Simulation summary

the reaction [Al(CH3)2Cl]2(g) + 1/3 [CuI]3(g) → Cu(s) + Al(CH3)2I(g) + Al(CH3)Cl2(g) + CH3(g) by ωB97M(2) with measured sublimation enthalpies (remark: the same calculation in ωB97M-V missed its lab check) -> reaction enthalpy at 298 K 2.67 eV